Calculated properties

compound, system, functional, remark, result
initial complex formed between InCl3 and SiCl2 in the gas phase en route to the insertion product In(SiCl3)Cl2, singlet spin state, PW6B95-D3(BJ)//ωB97X-D3(BJ), not checked against measurements, ΔH_298 with respect to the isolated reactants -77.3 kJ/mol
amorphous indium gallium oxide (In:Ga = 1:1 in atomic ratio) with interstitial hydrogen, averaged across sites, r²SCAN, "a learned potential made the glass; not checked against measurements; the RPA puts such levels lower in energy; some of its traps are shallow in r2SCAN, and may ionise in a larger cell", "(+/-) defect level below the bottom of the conduction band -0.91 eV; E_CBM − ε(+1/-1), with any energy-lowering hop made in each charge state -0.92 eV"